Computed values

According to PBEsol, Sc3AsSeS (Imm2, #44) (-1.5% biaxial strain in the (001) plane) has a volume of 18.5 Å³ per atom.
According to PBEsol, BaSiP2O8 (C2/m, #12) has a volume of 12.4 Å³ per atom.
According to r²SCAN, ordered TlO3Br0.5Cl0.5 (R3m, #160) has a volume of 17.5 Å³ per atom.
According to MACE-MPA-0 (machine-learned potential), V2Pt6B (Fm-3m, #225) has a volume of 14.7 Å³ per atom.
According to PBEsol, Cd3CaO4 (Cmmm, #65) has a volume of 13.1 Å³ per atom.
At the r²SCAN+rVV10 level, In3GaN3Sb (P3m1, #156) shows a volume of 18.4 Å³ per atom.
According to rev-vdW-DF2, HfZrSnS3Se3 (Cm, #8) has a volume of 24.2 Å³ per atom.
According to HISS, Zr2Ag2Ga3Sn (Fmmm) has a volume of 18.3 Å³ per atom.